- V6CoPd in Pm-3, No. 200: DFT (PBEsol) bulk modulus 222 GPa
- GdAgGa2Al in I-4m2, No. 119: PET-OMat-S (machine-learned potential) shear modulus (Hill average) 43.14 GPa, Young's modulus (Hill average) 108.8 GPa, elastic constant C11 122.3 GPa, elastic constant C12 40.85 GPa, elastic constant C13 55.31 GPa, elastic constant C33 139.0 GPa
- LaSi2Sb in P4/mmm, No. 123: hybrid DFT (HSE06) calculated band gap 0.0 eV
- BaReF6 in R-3, No. 148: DFT (PBEsol) (remark: without LO-TO splitting) highest zone-center phonon 636 cm⁻¹
- Ag2Zn2AlGaTe6 in P1, No. 1: hybrid DFT (HSE06) mean distance from Al to its 4 nearest neighbours 2.643 Å
- SrPdRuGe2 in I-4m2: r²SCAN+rVV10 density of states within about 0.2 eV of the Fermi level 0.312 states/eV per atom
- Hf2Ti3Ir in R-3m, No. 166: hybrid DFT (HSE06) calculated band gap 0.0 eV
- Fe7Pd in R-3m, No. 166: hybrid DFT (HSE06) formation energy -0.1 eV per atom
- Rb4AlGa3Si2Ge2 in Imm2, +0.8% uniaxial strain along [001]: DFT (PBEsol) volume 29 Å³ per atom
- OsCu5 in Cmmm: DFT (PBEsol) bulk modulus 202 GPa
- ZrTa in P4/nmm: r²SCAN+D3(BJ)-ATM volume 20 Å³ per atom
- Mn2CoSn in F-43m, No. 216: DFT (PBEsol) (remark: doubtful) formation energy 0.1 eV per atom
- Cs2AgRhCl6 in Fm-3m, No. 225: PET-OMat-S (machine-learned potential) formation energy -1.3 eV per atom
- hexagonal Pd2Ge in P-62m, No. 189, -2% equibiaxial strain in (0001): DFT (PBEsol) density of states within about 0.2 eV of the Fermi level 0.215 states/eV per atom, energy relative to the unstrained cell 3.557 meV/atom, mean in-plane stress, positive in tension -2.241 GPa
- ZrHf2SSe5 in P3m1, No. 156, -1% strain applied along the [11-20] axis: hybrid DFT (HSE06) calculated smallest direct gap 1.579 eV
- In4NAs2Bi in R3m, No. 160, in the In4NAs2Sb lattice: MS-PBEl calculated band gap 0.0 eV